Calculations on In$_{2}$AlP$_{2}$Sb in Imm2, no. 44 (uniaxial [001] strain of -1%) with r2SCAN yield a hole conductivity effective mass (directional harmonic mean) of 0.172 m_0, an E(ε) − E(0) of 0.514 meV/atom and a uniaxial stress σ (positive in tension) of -0.595 GPa.
Calculations on SrAlGeH in P3m1, no. 156 with PBEsol yield a hole conductivity effective mass (directional harmonic mean) of 0.663 m_0, an arithmetic mean of the Voigt and Reuss shear moduli of 42.03 GPa, a VRH Young's modulus of 99.46 GPa, an elastic stiffness coefficient c$_{11}$ of 144.0 GPa and an elastic stiffness coefficient c$_{12}$ of 38.59 GPa.
With PBE, we obtain for BaCaTi2O6 in P-6m2 a hole conductivity effective mass (directional harmonic mean) of 3.129 m_0.
With revPBE, we obtain for zirconium titanium oxide (ZrTi$_{3}$O$_{8}$) in Cm, no. 8 a hole conductivity effective mass (directional harmonic mean) of 3.422 m_0.
Calculations on SrZrO3 in I4/mcm (on the lattice of BaZrO3) with LDA yield a hole conductivity effective mass (directional harmonic mean) of 2.096 m_0.
Calculations on InScNP in P3m1, no. 156 with PBEsol yield a hole conductivity effective mass (directional harmonic mean) of 0.309 m_0.
With GFN1-xTB (tight binding), we obtain for SnSi7C8 in P3m1 a hole conductivity effective mass (directional harmonic mean) of 1.262 m_0.
Calculations on HfGeO4 in Pc with PBEsol (remark: doubtful) yield a hole conductivity effective mass (directional harmonic mean) of 3.140 m_0.
Calculations on magnesium tin oxide (MgSn$_{5}$O$_{6}$) in P4mm, no. 99 (biaxially strained by -1.2% in the (001) plane) with revPBE+D3 (remark: doubtful: the gap is so narrow that the bands may be inverted) yield a hole conductivity effective mass (directional harmonic mean) of 1.166 m_0.
With PBEsol, we obtain for lead hafnium zirconium oxide (Pb$_{2}$HfZrO$_{6}$) in P4/mmm, no. 123 (remark: doubtful) a hole conductivity effective mass (directional harmonic mean) of 0.463 m_0.
With LDA, we obtain for SnGeSi$_{2}$O$_{8}$ in P1, no. 1 (biaxially strained by +1% in the (001) plane) a hole conductivity effective mass (directional harmonic mean) of 2.563 m_0, an E(ε) − E(0) of 0.385 meV/atom and a mean in-plane stress (negative in compression) of 0.382 GPa.
Calculations on indium gallium nitride (InGa$_{4}$N$_{5}$) in R3m, no. 160 (biaxially strained by +3% in the (0001) plane) with LDA yield a hole conductivity effective mass (directional harmonic mean) of 0.381 m_0 and a mean in-plane stress (negative in compression) of 10.77 GPa.